We ran r2SCAN+rVV10 on a Ru atom (bonded to 4 O) of intact adsorbed RuO4 on Ru(0001) with one fcc-bound H atom per top-layer Ru atom (coverage 0.99 × 10¹⁴ cm⁻²) (remark: at best metastable, as a reacted form is lower) and found that its shortest bond length Ru-O is 1.69 Å, its longest bond length Ru-O is 1.78 Å and its height above the adsorbate-free surface's top heavy atom is 3.4 Å.